A neutral V_Mg center (14-fold site) in Mg4PdAg2Sn (space group R-3m, rhombohedral) (32-atom host supercell) was studied in GGA-PBEsol (remark: doubtful: the cell isn't fully relaxed), where its D(E) averaged from about 0.4 eV below to about 0.4 eV above E_F equals 0.305 states/eV per atom.
AgCuO2 (space group P63/mmc) was studied in vdW-DF-cx, where its D(E) averaged from about 0.4 eV below to about 0.4 eV above E_F equals 0.848 states/eV per atom and its largest atomic spin magnetic moment equals 0.001 Bohr magnetons.